DFT results

Cd2Be3S3Se2 in R3m / PET-MAD-S 1.6 (machine-learned potential) / Voigt–Reuss–Hill shear modulus 31.69 GPa / aggregate Young's modulus Y (VRH) 82.14 GPa / C$_{11}$ 100.6 GPa / C$_{12}$ 40.93 GPa / C$_{13}$ 41.71 GPa / C$_{33}$ 169.2 GPa